the reaction Si(CH3)2(OC(CF3)(CHC(CF3)(O)))* → hfac* + Si(CH3)2* on Ir(111) (hfac: hexafluoroacetylacetonate) was studied in harmonic transition-state theory on RPBE//rev-vdW-DF2, where its log10(k_f/s⁻¹) at 200 °C equals 9.6, its log10(k_f/s⁻¹) at 300 °C equals 10.3, its log10(k_f/s⁻¹) at 400 °C equals 10.9 and its lg(k_rev/s⁻¹) at 300 °C, site-normalised, unit coverages equals 11.0.